At the r2SCAN+rVV10 level, the reaction Ru(tmm)(CO)3 → Ru(tmm)(CO)2* + CO* (Ru(tmm)(CO)3 = tricarbonyl(trimethylenemethane)ruthenium) at a full inhibitor layer of diethyl sulfide (bound by Et2S → C4H9S* + ½ H2; 2.7 per nm²) on bare Cu(111) surface (slab cell with a surface area of 1.48 nm²) (remark: the inhibitors move aside, over an unknown barrier) shows a Bader partial charge on the reacting Cu atom in the transition-state structure of 0.11 e, a Bader partial charge on the reacting Ru atom in the transition-state structure of 0.62 e and a Bader partial charge on the reacting C atom in the transition-state structure of 0.65 e.